- Zr3N2 (R-3m), (01-15) surface: r²SCAN r2SCAN-calculated energy of nondissociative adsorption of H2O -0.79 eV